## triclinic Ti8Ta2C5 (P-1)
r²SCAN+SOC results
DOS within ~0.4 eV of E_F: 0.629 states/eV per atom